Calculated properties

the reaction ScCp2Cl* → ScCp2* + Cl* on Al/Sc-terminated Al3Sc(111) precovered with 10.3 Sc per nm² (A = 2.03 nm²) was studied in RPBE//rev-vdW-DF2 (remark: the program warned about an electronic state; it binds differently on the clean surface), where its energy of the transition state less that on the clean surface, both relative to the gas equals -1.51 eV. Within rev-vdW-DF2, the decomposition of SiH2I2* to SiHI2* + H* over silicon-terminated Mo3Si(110) with preadsorbed chlorine (8.9 atoms/nm²) (A = 1.35 nm²) (remark: this method missed its lab check on clean surfaces' barriers; the barrier may be too high, as the path starts above the reactants' lowest state; the surface itself rearranges; the layer rearranges into a higher form than its reference, and a lower one may exist; it binds differently on the clean surface) is found to have an energy of the transition state less that on the clean surface, both relative to the gas of 3.83 eV. the reaction Rh(C2H4)2(acac)* → Rh(C2H4)2* + acac* on Rh(211) precovered with 7.9 NH per nm² (1.78 nm² cell, acac: acetylacetonate) was studied in rev-vdW-DF2 (remark: this method missed its lab check on clean surfaces' barriers; it binds differently on the clean surface), where its energy of the transition state less that on the clean surface, both relative to the gas equals 2.95 eV. the reaction SiHCl3* → SiCl3* + H* on Si-terminated PtSi(011) (axes b < a < c) precovered with 17.7 Pt per nm² (1.58 nm² cell) was studied in r²SCAN+rVV10//rev-vdW-DF2 (remark: the same calculation in rev-vdW-DF2 missed its lab check on clean surfaces' barriers; the clean surface was searched harder than the layer; the saddle is mainly another motion than the bond's breaking; it binds differently on the clean surface), where its energy of the transition state less that on the clean surface, both relative to the gas equals -0.68 eV. Within RPBE//rev-vdW-DF2, chd(ads) → cyclo[CH2CHCHCHCHCH](ads) + H(ads) on CH3-precovered Ru(0001) (5.9 CH3 per nm²) (1.02 nm² cell, chd: 1,3-cyclohexadiene) is found to have an energy of the transition state less that on the clean surface, both relative to the gas of 1.84 eV. Within r²SCAN+rVV10//rev-vdW-DF2, the reaction Al(CH3)* → Al* + CH3* on Al-terminated Al3Ti(110) precovered with 10.7 C per nm² (1.4 nm² cell) (remark: the same calculation in rev-vdW-DF2 missed its lab check on clean surfaces' barriers; the layer has a lower arrangement that the search missed; the saddle has no imaginary mode on a rigid slab; the surface itself rearranges; may include a further rebuilding of the surface) is found to have an energy of the transition state less that on the clean surface, both relative to the gas of -1.72 eV. the surface reaction H2(ad) → 2 H(ad) on Ir(111) with coadsorbed PF3 (2.9 nm⁻²) (A = 1.03 nm²) was studied in r²SCAN+rVV10//rev-vdW-DF2 (remark: the same calculation in rev-vdW-DF2 missed its lab check on clean surfaces' barriers; a stray imaginary mode, so a lower structure may lie near; the saddle is mainly another motion than the bond's breaking; the clean surface's value is doubtful), where its energy of the transition state less that on the clean surface, both relative to the gas equals 0.00 eV. Within r²SCAN+rVV10//rev-vdW-DF2, the elementary step MoF6* → MoF5* + F* on tetragonal MoSi2(112) (Si termination) with CH3 pre-adsorbed at 6.5 per nm² (A = 1.24 nm²) (remark: the same calculation in rev-vdW-DF2 missed its lab check on clean surfaces' barriers; the layer has a lower arrangement that the search missed; the saddle has no imaginary mode on a rigid slab; the surface itself rearranges; the layer rearranges into a higher form than its reference, and a lower one may exist; may include a further rebuilding of the surface; the saddle is mainly another motion than the bond's breaking; the clean surface's value is doubtful) is found to have an energy of the transition state less that on the clean surface, both relative to the gas of 1.81 eV. Within rev-vdW-DF2, the bond-breaking step CH3CH2I* → CH3CHI* + hydrogen adatom on molybdenum (110) with a preadsorbed CO density of 10.7 nm⁻² (A = 1.12 nm²) (remark: this method missed its lab check on clean surfaces' barriers; the clean surface's value is doubtful) is found to have an energy of the transition state less that on the clean surface, both relative to the gas of 2.14 eV. the reaction SiH3N(CH3)2* → SiH2N(CH3)2* + H* on Si-terminated NiSi2(111) precovered with 15.6 Ni per nm² (1.15 nm² cell) was studied in optB88-vdW//rev-vdW-DF2 (remark: the same calculation in rev-vdW-DF2 missed its lab check on clean surfaces' barriers; it binds differently on the clean surface), where its energy of the transition state less that on the clean surface, both relative to the gas equals -0.96 eV. the reaction Ni(CH2CHCH2)(Cp)* → Ni(Cp)* + CH2CHCH2* on Ni-terminated δ-Ni2Si(100) (axes b < a < c) precovered with 2.9 N(CH3)2 per nm² (A = 1.05 nm²) was studied in r²SCAN+rVV10//rev-vdW-DF2 (remark: the same calculation in rev-vdW-DF2 missed its lab check on clean surfaces' barriers; the surface itself rearranges; the layer rearranges into a higher form than its reference, and a lower one may exist; it binds differently on the clean surface; the clean surface's value is doubtful), where its energy of the transition state less that on the clean surface, both relative to the gas equals 2.57 eV. Within RPBE//rev-vdW-DF2, the reaction AlH(CH3)2* → Al(CH3)2* + H* on Al-terminated γ-TiAl(110) precovered with 8.8 Cl per nm² (A = 1.37 nm²) (remark: the layer has a lower arrangement that the search missed; the surface itself rearranges; counts from the reactant's rearranged layer; the top may be too high, as its layer is in a higher form than the reactant's; the search may have missed a lower arrangement of the layer; may include a further rebuilding of the surface; the layer is metastable; it binds differently on the clean surface) is found to have an energy of the transition state less that on the clean surface, both relative to the gas of 0.72 eV. Within optB88-vdW//rev-vdW-DF2, the reaction Cu(P(CH3)3)(Cp)* → Cu(Cp)* + P(CH3)3* on Al-terminated θ-CuAl2(001) precovered with 6.6 CH3 per nm² (1.83 nm² cell) (remark: the same calculation in rev-vdW-DF2 missed its lab check on clean surfaces' barriers; the surface itself rearranges; the layer rearranges into a higher form than its reference, and a lower one may exist; it binds differently on the clean surface) is found to have an energy of the transition state less that on the clean surface, both relative to the gas of 1.51 eV. the elementary step Si3H8* → SiH3SiH2SiH2* + H* on CoSi(100) (Co/Si termination, CH2CHCH2 precoverage 3.4 nm⁻²) (A = 1.17 nm²) was studied in rev-vdW-DF2 (remark: this method missed its lab check on clean surfaces' barriers; the layer rearranges into a higher form than its reference, and a lower one may exist; the clean surface's value is doubtful), where its energy of the transition state less that on the clean surface, both relative to the gas equals 1.66 eV. Within optB88-vdW//rev-vdW-DF2, the reaction SiH2I2* → SiH2I* + I* on Si-terminated IrSi(011) (axes b < a < c) precovered with 4.4 PF3 per nm² (A = 1.57 nm²) (remark: the same calculation in rev-vdW-DF2 missed its lab check on clean surfaces' barriers; it binds differently on the clean surface; the clean surface's value is doubtful) is found to have an energy of the transition state less that on the clean surface, both relative to the gas of 1.45 eV. the reaction Ru(dmbd)(CO)3* → Ru(CH3C(CH2)C(CH2)CH2)(CO)3* + H* on Al-terminated RuAl(100) precovered with 4.3 C2H5 per nm² (1.61 nm² cell, dmbd: 2,3-dimethylbutadiene) was studied in optB88-vdW//rev-vdW-DF2 (remark: the same calculation in rev-vdW-DF2 missed its lab check on clean surfaces' barriers; it binds differently on the clean surface), where its energy of the transition state less that on the clean surface, both relative to the gas equals 1.54 eV. the reaction Ni(iPr-amd)2* → Ni(iPr-amd)* + iPr-amd* on Al/Ni-terminated NiAl(110) precovered with 4.9 C2H5 per nm² (1.64 nm² cell, iPr-amd: N,N'-diisopropylacetamidinate) was studied in RPBE//rev-vdW-DF2 (remark: the barrier may be too high, as the path starts above the reactants' lowest state; the clean surface was searched harder than the layer; it binds differently on the clean surface), where its energy of the transition state less that on the clean surface, both relative to the gas equals 3.44 eV. RhF3(ad) → RhF2(ad) + F(ad) on Al/Rh-terminated RhAl(110) precovered with 3.0 × 10¹⁴ Cl atoms/cm² (A = 1.01 nm²) was studied in rev-vdW-DF2 (remark: this method missed its lab check on clean surfaces' barriers; the saddle has no imaginary mode on a rigid slab; the saddle is mainly another motion than the bond's breaking; the clean surface's value is doubtful; further bonds break past the saddle), where its energy of the transition state less that on the clean surface, both relative to the gas equals -0.86 eV. Within rev-vdW-DF2, the elementary step Nb(CH3)3Cl2* → Nb(CH3)3Cl* + Cl* on the Cl-precovered (7.8 per nm²) Si-terminated NbSi2(10-12) surface (A = 1.53 nm²) (remark: this method missed its lab check on clean surfaces' barriers; the layer has a lower arrangement that the search missed; the surface itself rearranges; the layer rearranges into a higher form than its reference, and a lower one may exist; it binds differently on the clean surface) is found to have an energy of the transition state less that on the clean surface, both relative to the gas of 4.33 eV. the SiH3–Cl bond-breaking step SiH3Cl* → SiH3* + Cl* on Si-terminated TaSi2(10-12) with 3.9 N(CH3)2 nm⁻² preadsorbed (A = 1.53 nm²) was studied in RPBE//rev-vdW-DF2 (remark: the layer rearranges into a higher form than its reference, and a lower one may exist; it binds differently on the clean surface), where its energy of the transition state less that on the clean surface, both relative to the gas equals 2.13 eV.